Calculated properties

With r2SCAN-D4//ωB97X-D3(BJ), we obtain for the gas-phase ion-pair formation e⁻ + Cu(nacnac)(CNMe) → Cu(CNMe)⁻ (as loosely held pieces) + nacnac⁺ (rearranged) + e⁻ (CNMe: methyl isocyanide, nacnac: N,N'-dimethyl-2,4-pentanediiminato) (remark: not checked against measurements) a thermochemical threshold at 0 K of 8.36 eV.

Calculations on Ta migration by the vacancy mechanism in IrAl (Pm-3m) (on Al's site, paired with a vacancy of Al) with PBEsol on r2SCAN geometries (remark: not checked against measurements; activation energies built on it missed their lab check) yield a 3D migration barrier of 3.91 eV and an E_saddle,max (solute hops) − E_min (solute–vacancy pair) of 3.91 eV.

With PBEsol + Landauer transport, we obtain for grain-boundary B in fcc Cu (Σ13 symmetric tilt, plane (320), axis [001]) (interstitial occupancy, solute areal density of 4.34×10¹⁴ cm⁻²) (remark: the same calculation in r2SCAN missed its lab check on pure metals' clean boundaries; may not be converged) a segregation-induced change in GB specific resistance of 0.203 fΩ m², an area-specific resistance of 0.319 fΩ m², a mean reflection coefficient for electrons of 27.1 % and a G/A (Landauer) of 0.8501 ×10¹⁵ S/m².

With B3LYP-D4/C-PCM, we obtain for the transition state in the aqueous oxidation of the Si-Si bond of SiH(OSiH3)(SiH3)-SiH3 (a cluster model of silicon's native oxide) by H2O2 with HCl (3 further explicit waters, etchant at 1 mol/L, its parts already together, one-step oxidation; at this point: 2 Si-O bonds form, Si-Si breaks, O-O breaks and 2 H transfers) a Si(central)–Si(leaving) bond length of 2.398 Å, a magnitude of the imaginary wavenumber of 373 cm^-1, a bond-forming Si–O distance of 1.861 Å and an angle between the forming bond and the leaving-group bond of 79 deg.